DFT results

r2SCAN gives TaVB3 (Cmcm, orthorhombic) a calculated density of 9.52 g/cm^3, a formation energy ΔEcp relative to the most competing phases of 59 meV/atom, a cohesive energy per atom of 7.01 eV per atom and a DOS at the Fermi level of 0.38 per eV per atom.
r²SCAN+rVV10 gives Cd6OS5 (P-4m2, tetragonal) a calculated density of 5.08 g/cm^3, a formation energy ΔEcp relative to the most competing phases of 44 meV/atom and a cohesive energy per atom of 3.01 eV per atom.
r2SCAN predicts that HfNiAl (P-62m) has a calculated density of 9.48 g/cm^3, a formation energy ΔEcp relative to the most competing phases of -66 meV/atom, a cohesive energy per atom of 5.54 eV per atom and a DOS at the Fermi level of 0.33 per eV per atom.
r2SCAN gives AlV3O9 (C2/c, monoclinic) a calculated density of 2.84 g/cm^3, a formation energy ΔEcp relative to the most competing phases of 7 meV/atom and a cohesive energy per atom of 5.97 eV per atom.
r2SCAN gives LaYScAlO6 (P42/n, tetragonal) a calculated density of 5.62 g/cm^3, a formation energy ΔEcp relative to the most competing phases of 54 meV/atom and a cohesive energy per atom of 6.96 eV per atom.
rev-vdW-DF2 gives orthorhombic MgB12C2 a calculated density of 2.71 g/cm^3 and a formation energy ΔEcp relative to the most competing phases of -41 meV/atom.
r2SCAN predicts that InGa3O6 (P-1) has a calculated density of 6.13 g/cm^3, a formation energy ΔEcp relative to the most competing phases of 12 meV/atom and a cohesive energy per atom of 4.81 eV per atom.
r2SCAN gives TaB (Fm-3m, cubic) a calculated density of 13.23 g/cm^3, a formation energy ΔEcp relative to the most competing phases of 157 meV/atom, a cohesive energy per atom of 7.80 eV per atom and a DOS at the Fermi level of 0.16 per eV per atom. Experimentally, TaB (orthorhombic, Cmcm) has a density of 14.2 g/cm³ (298 K).
r2SCAN gives perovskite-type YRh3B a calculated density of 9.32 g/cm^3, a formation energy ΔEcp relative to the most competing phases of -52 meV/atom, a cohesive energy per atom of 6.15 eV per atom and a DOS at the Fermi level of 0.60 per eV per atom.
r²SCAN+U predicts that rhombohedral LaCuO3 has a calculated density of 7.21 g/cm^3 and a formation energy ΔEcp relative to the most competing phases of 14 meV/atom.
r2SCAN predicts that In4GaN5 (P21) has a calculated density of 6.80 g/cm^3, a formation energy ΔEcp relative to the most competing phases of 13 meV/atom and a cohesive energy per atom of 3.84 eV per atom.
r2SCAN predicts that Nb9Zn3Ga2C4 (P-6m2, hexagonal) has a calculated density of 7.57 g/cm^3, a formation energy ΔEcp relative to the most competing phases of 99 meV/atom, a cohesive energy per atom of 5.91 eV per atom and a DOS at the Fermi level of 0.38 per eV per atom.
r2SCAN predicts that Al2VO4 (Imma) has a calculated density of 4.19 g/cm^3 and a cohesive energy per atom of 6.27 eV per atom.
r2SCAN predicts that ScZrTiReOs2 (P4mm, tetragonal) has a calculated density of 12.70 g/cm^3, a formation energy ΔEcp relative to the most competing phases of 160 meV/atom, a cohesive energy per atom of 6.74 eV per atom and a DOS at the Fermi level of 0.77 per eV per atom.
r2SCAN gives BiInHf2O8 (P2) a calculated density of 8.84 g/cm^3.
r2SCAN predicts that Sc3P (Cmcm, orthorhombic) has a calculated density of 3.35 g/cm^3, a cohesive energy per atom of 4.76 eV per atom and a DOS at the Fermi level of 0.741 per eV per atom.
r²SCAN+rVV10 gives PaSb (Pm-3m, cubic) a calculated density of 11.04 g/cm^3, a formation energy ΔEcp relative to the most competing phases of 48 meV/atom, a cohesive energy per atom of 5.30 eV per atom and a DOS at the Fermi level of 2.13 per eV per atom.
r2SCAN predicts that Cd9O2S7 (P-4m2) has a calculated density of 5.11 g/cm^3, a formation energy ΔEcp relative to the most competing phases of 35 meV/atom and a cohesive energy per atom of 2.87 eV per atom.
r2SCAN predicts that BaCuSi2BS7 (P31, trigonal) has a calculated density of 3.41 g/cm^3, a formation energy ΔEcp relative to the most competing phases of 80 meV/atom and a cohesive energy per atom of 4.44 eV per atom.
r²SCAN+rVV10 gives Sc2Bi (P4/nmm, tetragonal) a calculated density of 6.82 g/cm^3, a formation energy ΔEcp relative to the most competing phases of -28 meV/atom, a cohesive energy per atom of 4.34 eV per atom and a DOS at the Fermi level of 0.63 per eV per atom.
r2SCAN gives Ti5C2N (R-3m, rhombohedral) a calculated density of 4.70 g/cm^3, a formation energy ΔEcp relative to the most competing phases of 74 meV/atom, a cohesive energy per atom of 6.47 eV per atom and a DOS at the Fermi level of 0.56 per eV per atom.
r2SCAN gives Nb2SiS (Pmm2, orthorhombic) a calculated density of 6.27 g/cm^3, a formation energy ΔEcp relative to the most competing phases of 189 meV/atom, a cohesive energy per atom of 5.90 eV per atom and a DOS at the Fermi level of 0.24 per eV per atom.
r2SCAN gives In3Zr4SnTe4 (P-4m2, tetragonal) a calculated density of 7.61 g/cm^3, a formation energy ΔEcp relative to the most competing phases of 27 meV/atom, a cohesive energy per atom of 4.25 eV per atom and a DOS at the Fermi level of 0.34 per eV per atom.
r2SCAN gives PrIr4Ga (Pmma) a calculated density of 15.45 g/cm^3, a formation energy ΔEcp relative to the most competing phases of -10 meV/atom and a DOS at the Fermi level of 0.65 per eV per atom.
r2SCAN gives C16 Zr2Ni (I4/mcm, tetragonal) a calculated density of 7.29 g/cm^3, a formation energy ΔEcp relative to the most competing phases of -1 meV/atom, a cohesive energy per atom of 5.65 eV per atom and a DOS at the Fermi level of 0.94 per eV per atom. In experiments on it, the density is 7.234 g/cm³ (single crystal, 293 K).
r2SCAN gives Ta3Re2CoSi2B (P-62m, hexagonal) a calculated density of 14.13 g/cm^3, a formation energy ΔEcp relative to the most competing phases of 103 meV/atom, a cohesive energy per atom of 7.11 eV per atom and a DOS at the Fermi level of 0.40 per eV per atom.
r2SCAN gives PbMg2O4 (P4122, tetragonal) a calculated density of 6.20 g/cm^3, a formation energy ΔEcp relative to the most competing phases of 25 meV/atom and a cohesive energy per atom of 4.62 eV per atom.
r2SCAN gives Ca2Mg2Hf3ZrO12 (P41, tetragonal) a calculated density of 6.52 g/cm^3, a formation energy ΔEcp relative to the most competing phases of 45 meV/atom and a cohesive energy per atom of 6.83 eV per atom.
r²SCAN+rVV10 predicts that HfOS (P213) has a calculated density of 8.28 g/cm^3, a formation energy ΔEcp relative to the most competing phases of -19 meV/atom and a cohesive energy per atom of 7.06 eV per atom.
r2SCAN predicts that Li4Re2O9 (P-3c1, trigonal) has a calculated density of 5.85 g/cm^3, a formation energy ΔEcp relative to the most competing phases of 25 meV/atom and a cohesive energy per atom of 5.16 eV per atom.
r2SCAN predicts that PrGaSi (P-6m2, hexagonal) has a calculated density of 6.13 g/cm^3, a formation energy ΔEcp relative to the most competing phases of 14 meV/atom and a DOS at the Fermi level of 0.18 per eV per atom.
r²SCAN+rVV10 gives Sc5Ti6B10C6 (P-3m1) a calculated density of 4.24 g/cm^3, a formation energy ΔEcp relative to the most competing phases of 35 meV/atom, a cohesive energy per atom of 6.85 eV per atom and a DOS at the Fermi level of 0.27 per eV per atom.